Computed values

## gas-phase dissociative ionization e⁻ + Cr(CO)4(NCMe) → Cr(CO)3(NCMe) + CO⁺ + 2 e⁻, NCMe: acetonitrile
B2GP-PLYP-D3(BJ)//ωB97X-D3(BJ) results
remark: not checked against measurements
thermochemical reaction threshold ΔE(0 K): 15.70 eV

## an N vacancy near the interface of SiO2 on the polar faces of Al0.25Ga0.75N, 3.9 Å into the Al0.25Ga0.75N from interface 1, the metal face, (0001), of Al0.25Ga0.75N against SiO2, at a site bonded to 2 Al + 2 Ga
HSE results
remark: one site in one model; includes a wider rearrangement of the stack; not converged with the cell's size; an unsure charge correction; this method missed its lab check
offset ΔQ of the potential energy minima in the configuration coordinate diagram, +3/+1: 7.6 amu^½ Å

## an O vacancy with added N near the interface of monoclinic HfO2(001) on amorphous SiO2, 0.5 Å into the monoclinic HfO2 from interface 2
HSE results
remark: one site in one model; not checked against measurements
binding energy of N relative to a free N atom (positive if bound), charge state 0 before and after binding: 5.84 eV
binding energy of N relative to a free N atom (positive if bound), charge state -1 before and after binding: 8.89 eV
binding energy (positive if bound) relative to a free N atom (Fermi level at the CBM of monoclinic HfO2): 8.89 eV

## GaN:Mg,Hf (16.7 and 16.7 cat%, respectively), layered hexagonal structure with the layers fixed flat, in-plane lattice fixed to that of wurtzite (0001) at 0% biaxial strain, one Ga$_{32}$Mg$_8$Hf$_8$N$_{48}$ special quasirandom structure
r2SCAN+rVV10 results
mean atomic charge of Ga from Bader analysis: 1.68 e
mean atomic charge of Mg from Bader analysis: 1.70 e
mean atomic charge of Hf from Bader analysis: 2.34 e
mean atomic charge of N from Bader analysis: -1.79 e

## GaN:Li,P (12.5 and 12.5 cat%, respectively), layered hexagonal structure with the layers fixed flat, fully relaxed, single Ga$_{36}$Li$_6$P$_6$N$_{48}$ SQS
r2SCAN+rVV10 results
V per cation: 21.37 Å³
axial ratio c/a: 1.409

## HfO2 (Pca21), C on O's site, on the O site with 4 Hf neighbours at a mean 2.18 Å, net spin 1 μB at charge -1 and 0 μB at charge -2
HISS results
remark: from an extrapolated curve; such barriers missed their lab check, and real ones can be far lower
classical activation energy for hole capture at charge -2, from the CC diagram: 1.79 eV

## F/Pd(111) with 15.3 F atoms nm⁻² adsorbed on the originally clean surface, simulation cell with a 0.79 nm² cross-section parallel to the surface
r2SCAN+rVV10 results
remark: a rebuilt layer, which a real surface needn't reach; its electronic state is in doubt; r2SCAN+rVV10's magnetism here may be an artefact
number of back bonds broken in the simulation cell: 22

## conversion of H$_2$O + Mo(O)$_2$(OH)(NHMo(O)$_2$(OH)) to Mo(O)$_2$(OH)(NH$_2$) + Mo(O)$_2$(OH)$_2$ in water, undissociated species, c = 1 mol/L, pure H2O as implicit solvent only
PBE0-D3(BJ)/SMD//B3LYP-D4 results
remark: checked against only a few measurements
free energy of reaction ΔG$_r$ (T = 25 °C): -60.1 kJ/mol

## reaction 5/2 W(s) + CH3CH2I(g) → 1/2 WI2(s) + 2 WC(s) + 5/2 H2(g)
r2SCAN+rVV10//rev-vdW-DF2 results
remark: not checked against measurements
electronic energy of reaction: -0.57 eV
Gibbs reaction energy at 200 °C, all gases at 1 bar each: -1.60 eV
Gibbs reaction energy at 300 °C, all gases at 1 bar each: -1.71 eV
Gibbs reaction energy at 400 °C, all gases at 1 bar each: -1.83 eV

## Ni(111) with 1.2 Cl per nm² on its terrace, etch step *Ni + *Cl → NiCl(g) (the Ni is an adatom, and takes Cl from the terrace), 0.83 nm² cell
r2SCAN+rVV10 results
remark: not checked against measurements; a higher saddle may lie on the way
kinetic barrier: 0.17 eV
reverse reaction barrier with the products still adsorbed: 0.09 eV

## C-type O$_3$Y$_2$, complex of germanium incorporated on the yttrium sublattice and germanium incorporated on the yttrium sublattice (Ge$_{\mathrm{Y}}$–Ge$_{\mathrm{Y}}$), S = 1/2 center of charge +1 and roughly C1 symmetry, on one Y site coordinated by 6 O at 2.28 Å on average and another by 6 O at 2.28 Å on average
DD-PBE0 on HSE06 geometries results
remark: this charge is never the stable one
total germanium spin population: 0.50 electrons
total oxygen spin population: 0.47 electrons
total yttrium spin population: 0.03 electrons

## CH$_3$_ad on the CoAl(110) facet terminated by both Al and Co and already bearing Cl adatoms at an areal density of 6.6 nm⁻², 0.91 nm² of surface per periodic cell
rev-vdW-DF2 results
smallest bond length between C of the adsorbate and Co of the surface: 2.12 Å
smallest bond length between C of the adsorbate and Al of the surface: 2.20 Å
smallest bond length between H of the adsorbate and Co of the surface: 1.80 Å
longest C–H bond in the adsorbed species: 1.15 Å

## anatase TiO$_2$ (101) surface without adsorbates, etch step F2(g) → F (on 1 O) + F (on 1 Ti) (F2 breaking its F-F bond), computational cell spanning 1.16 nm² in the surface plane
r2SCAN+rVV10 results
Δμ$_⊥$ per cell (initial surface → adsorbed products, outward positive): -0.26 e Å

## orthorhombic (Pca2_1) HfO$_2$(001) ferroelectric capacitor with Ti-terminated TiN(111) electrodes at zero bias, 8 cation planes thick, rock-salt TiN strained to fit the film, abrupt single-domain model, polarization counted from cubic fluorite, with 1/2 O added and 1/2 H added for each outermost cation at its top interface, polarized away from the top interface
PBEsol on r2SCAN+rVV10 geometries results
remark: not checked against measurements
change in electron barrier height at the top interface relative to the stoichiometric interface: -0.02 eV

## GeSe$_2$ in non-crystalline form, reaction Ge-Se + H2O → Ge-OH + H-Se of one molecule with one Ge-Se bond, one typical bond, r = 2.4 Å, θ(Ge–Se–Ge) = 101°, nearest neighbors of attacked Ge: 4 Se, of leaving Se: 2 Ge
r2SCAN+rVV10 results
remark: this method missed its lab check on reaction energies; a learned potential made the glass
Δ$_r$G at 25 °C and gas partial pressures of 1 bar each: 0.86 eV
Δ$_r$G at 400 °C and gas partial pressures of 1 bar each: 1.42 eV
Δ$_r$G at 900 °C and gas partial pressures of 1 bar each: 2.11 eV

## complexation equilibrium [La(H$_2$PO$_4$)(H$_2$O)$_8$]²⁺ + H$_2$PO$_4$⁻ ⇌ [La(H$_2$PO$_4$)$_2$(H$_2$O)$_6$]⁺ + 2 H$_2$O in water, ligand, in any protonation state: phosphate
PBE0-D3(BJ)/SMD//B3LYP-D4 with 12 explicit outer waters results
remark: the same calculation in ωB97M-V/SMD missed its lab check; the method's mean absolute error on like measurements is 3.3 log units
log10 of the complex formation constant at 25 °C: 4.9

## a-In–Ga–Zn–O with cation ratio In:Ga:Zn = 1:1:4, H atom (neighbours Zn at 1.57 Å (which has 3 O), In at 1.95 Å (4 O); nearest O at 2.34 and 2.54 Å) at an O vacancy with one H 3.6 Å away (charge 0; as H on metal; the missing O was bonded to 2 In and 2 Zn; the metals nearest to the vacant site are In at 1.9 Å, In at 2.2 Å, Zn at 2.3 Å, Zn at 2.5 Å and In at 3.5 Å)
r²SCAN results
remark: a learned potential made the glass; it may ionize in a larger cell; this form is never the stable one in HSE06
s-orbital spin population in the atom's PAW sphere: 0.002 electrons

## H-Si(110) surface with each top Si atom singly terminated, etch step (*Si)(*SiH)2Si(CH3) + HF(g) → (*Si)(*SiH)SiF(CH3) + *SiH2 (HF breaking the Si-Si chain bond), computational cell spanning 1.25 nm² in the surface plane
r2SCAN+rVV10 results
Δμ$_z$ per cell (TS − initial surface, z pointing out of the surface): -0.22 e Å
Hirshfeld charge at the saddle point on the F atom taking part in the reaction: -0.21 e
Hirshfeld charge at the saddle point on the H atom taking part in the reaction: 0.01 e
Δμ$_⊥$ per cell (initial surface → adsorbed products, outward positive): -0.05 e Å

## orthorhombic (Pca2_1) Hf$_{0.5}$Zr$_{0.5}$O$_2$(001) ferroelectric capacitor with Ta-terminated TaN(111) electrodes at zero bias, 8 cation planes thick, ordered alloy, rock-salt TaN strained to fit the film, abrupt single-domain model, polarization counted from cubic fluorite, with 1/2 O removed and 1/2 F added for each outermost cation at its top interface, at the top electrode
RPBE on r2SCAN+rVV10 geometries results
remark: the same calculation in r2SCAN+rVV10 missed its lab check; an electrode reconstructed; includes any change in the interface's bonding
n-type Schottky barrier for P away from the electrode relative to P toward it: -0.36 eV

## Si$_2$Ti (No. 70), C54 phase (b < a < c setting), uniaxial compressive stress along [100], all other stress components relaxed
r²SCAN results
remark: past the first instability in r2SCAN
strain energy at 12% compressive strain: 289.7 meV/atom
strain energy at 14% compressive strain: 415.8 meV/atom
strain energy at 14.8% compressive strain: 473.4 meV/atom
strain energy at 15% compressive strain: 488.3 meV/atom

## elementary step MoO$_2$Br$_2$* → MoOBr$_2$* + O* on CO-covered Mo(321) with 7.2 preadsorbed CO per nm², 1.11 nm² of surface per periodic cell
r2SCAN+rVV10//rev-vdW-DF2 results
remark: the same calculation in rev-vdW-DF2 missed its lab check on clean surfaces' barriers; the layer rearranges into a higher form than its reference, and a lower one may exist
transition-state energy referenced to the vapor-phase reactant: -4.39 eV
ΔE$_{TS}$ relative to the clean surface (gas-phase reference for both): 2.57 eV

## a-In–Ga–Zn–O with cation ratio In:Ga:Zn = 1:4:1, O atom (bonded to 3 Ga; 2.83 Å from the defect) at an O vacancy holding one H (charge +1; as H on metal; the missing O was bonded to 1 In, 2 Ga and 1 Zn; nearest metals Ga at 1.8 Å, Zn at 2.1 Å, Ga at 2.3 Å, In at 2.4 Å and Ga at 3.5 Å)
r²SCAN results
remark: such values missed their lab check; a learned potential made the glass
¹⁷O NMR quadrupolar coupling parameter C_Q: 4.97 MHz
asymmetry η$_Q$ of the quadrupole coupling tensor: 0.40

## the reaction NH3* → NH2* + H* on Rh(211) precovered with 1.7 (Cp) per nm², 1.78 nm² cell
rev-vdW-DF2 results
remark: the search may have missed a lower arrangement of the layer
TS N···H distance (bond cleavage): 1.41 Å
TS imaginary mode frequency with a frozen slab (absolute value): 1108 cm-1
net Bader charge on the adsorbate in the activated complex: -0.07 e
ZPE difference between transition state and initial state: -0.16 eV

## Si3Ge (P-4m2) with Tl on 6.25% of the Ge sites (7.5×10²⁰ cm⁻³), ordered alloy, periodic array of neutral dopants, at the undoped r2SCAN lattice, no spin-orbit coupling
r²SCAN results
remark: not checked against measurements
v$_{doped}$/v$_{undoped}$ (band velocity at the Fermi surface, supercell folding corrected): 0.97
spectral weight of the unfolded band at the Fermi surface: 73 %
Tl-derived fraction of the band at the Fermi level E$_F$: 9.3 %
percentage contribution of the replaced atom to the undoped band at the Fermi level: 2.1 %